Calculated properties

| Compound | System | Functional | Mean length of the stretching bonds [Å] |
|---|---|---|---|
| alpha-cristobalite SiO2 (101) surface carrying 4.9 × 10¹⁴ single silanols/cm² | band of the O-H stretch of OH bonded to Si (one mode per cell) at the reacting site before the step B-O-H* + HfCl4 → B-O-HfCl3* + HCl (earlier: BCl3 binds at O-H and loses Cl as HCl, then H2O replaces the grafted group's Cl with OH, releasing HCl (twice)), computational cell 1.6 nm² in area | rev-vdW-DF2 | 0.976 |